Compound, Space group, Functional, Remark, Alloy formation enthalpy from the I4̄ parent compounds CdIn₂Se₄ and CdIn₂S₄ [meV per atom]
In₂CdSe₃S, "P1, triclinic", rSCAN, doubtful: it includes the strain energy of another functional's geometry, 1.958